Calculated properties

Compound; System; Functional; Remark; Parent bulk phase energy with the monoclinic (P21/c) bulk set to zero [meV per cation]
a free-standing (110) film of 6 cation layers cut from non-polar orthorhombic (Pbcn) ZrO2; indexed on a 5.0 × 5.6 × 5.2 Å cell, bare, held to its symmetry; PBEsol on r2SCAN+rVV10 geometries; not checked against measurements; 159.5